formula; system; theory; length of the shortest oxygen–gallium bond [Å]; length of the longest oxygen–gallium bond [Å]
hydroxyl-covered β-Ga2O3(010) slab with 5.8 terminal and 5.8 bridging OH per nm² of surface; "surface O atom (bonded to 4 Ga; 3.3 Å below the surface's top heavy atom; one of 4 alike)"; r2SCAN+rVV10; 1.84; 2.11